Calculated properties

Tl3PaSn2S6 [C2/m]
functional: r²SCAN+rVV10
formation energy from the elements: -0.90 eV per atom